First-principles data

| Compound | Symmetry | System | Functional | Remark | Seebeck coefficient at 600 K (doping 1e+20 per cm³) [μV/K] | Seebeck coefficient at 600 K (doping 1e+21 per cm³) [μV/K] |
|---|---|---|---|---|---|---|
| HfGeTe | P4/nmm | holes | r²SCAN+SOC | The undoped crystal's own electrons and holes change the coefficient by 10 μV/K or more up to 10²¹ per cm³ at 300 K, up to 10²¹ at 600 K and up to 10²¹ at 900 K, and the second set's often at heavier doping and lower temperature too. Those values, of which some even have their sign reversed, hang on the overlap, and on giving electrons and holes the same relaxation time. r2SCAN can close a real gap. HSE06 gives these bands no gap | -5 | 1 |